O_i near the amorphous-Al2O3/β-Ga2O3(-201) heterointerface, 0.7 Å into the β-Ga2O3 from interface 1, bonded to 1 Al + 1 Ga + 1 O at charge +1, bonded to 3 Al at charge -2 by HSE06 hybrid DFT (remark: one site in one model; a metastable level; the defect moves or rebonds away from this site; its depth differs with its charge; this method missed its lab check) → vertical level above valence band of β-Ga2O3 (charge -1 to -2) 4.65 eV, relaxation energy after the vertical transition from charge -1 to -2 1.80 eV, vertical level above valence band of β-Ga2O3 (charge -2 to -1) 1.30 eV, relaxation energy after the vertical transition from charge -2 to -1 1.55 eV, configuration-coordinate difference ΔQ between the -1 and -2 charge states 3.9 amu^½ Å